Simulation summary

According to optB88-vdW, a neutral C-site vacancy (next to 4 Hf and 2 Zr) in Hf3ZrC4 (Cmmm) (32-atom supercell) has an electronic density of states near the Fermi level (within about 0.4 eV) of 0.176 states/eV per atom.
According to DFT-LDA, a sheet of PbO (P4/nmm) (2 layers) has an E_vac − E_VBM of 4.57 eV.